Task: estimate the HSE06 hybrid DFT result for the Y-Co-Al compound YCoAl2 (Cmcm, No. 63).
Answer: electronic density of states near the Fermi level (within about 0.2 eV) 0.545 states/eV per atom

Task: estimate the r2SCAN meta-GGA result for the Ta-W compound TaW5 (Cmmm, No. 65) (-2.4% uniaxial strain along [001]).
Answer: atomic volume 16.0 A^3/atom

Task: estimate the DFT (PBEsol) result for SnZnAu2SeTe3 (Cm, No. 8).
Answer: lowest zone-centre optic mode frequency (negative when imaginary) 18.84 cm^-1

Task: estimate the DFT (PBEsol) result for the Mg-In-Zr-Cu compound MgInZr8Cu2 (I4/mmm, No. 139).
Answer: calculated band gap 0.00 eV

Task: estimate the PET-OMat-S (machine-learned potential) result for the Mg-Zr-Ni compound MgZrNi4 (F-43m, No. 216).
Answer: polycrystalline longitudinal elastic wave velocity v_l 5.894 km/s, speed of sound (shear waves, polycrystal) 3.240 km/s and Θ_D (elastic) 453.0 K

Task: estimate the r2SCAN meta-GGA result for the Mn-Pd-Pb compound MnPd2Pb (Fm-3m, No. 225) (on the lattice of MnPd2Sn).
Answer: net spin moment 1.10 Bohr magnetons per atom

Task: estimate the DFT (PBEsol) result for Al2AsPSe6Te2 (P1, No. 1) (remark: doubtful).
Answer: directional harmonic mean hole mass ⟨1/m_h*⟩⁻¹ 0.484 m0

Q: What does PET-OMAD-S (machine-learned potential) give for the potassium rhodium selenide KRhSe2 (R3m, No. 160) (+3% biaxial strain in the (0001) plane, other dimensions held)?
A: The strain energy is 17.75 meV atom⁻¹ and the mean in-plane stress σ_∥ (positive = tensile) is 4.031 GPa.